Simulation summary

Formula	Space group	System	Functional	Remark	Energy relative to the P63mc (form 1) structure [meV/atom]
wurtzite ZnS	P63mc	started as wurtzite	GGA-PBEsol	doubtful: the k-mesh, or the interpolation on it, may be too coarse	1.53